Computed values

pristine Ru(0001), reaction [C4H9O3Si]H* + RuO4 → [C4H9O3Si]RuO3(OH)* at a full inhibitor layer of butyltrihydroxysilane (bound by Si(nBu)(OH)3 → SiC4H11O3* + ½ H2; 5.1 per nm²), less one molecule per cell,, surface cell area 1.57 nm², p = 10 Pa / transition-state theory on optB88-vdW//r2SCAN+rVV10 (remark: not checked against measurements; from a constrained structure, not a true saddle; the reference layer relaxed to a lower form; the top may be a constrained point on the way into the layer; with estimated vibrations) / log10 of the reactive sticking probability at 250 °C 0.0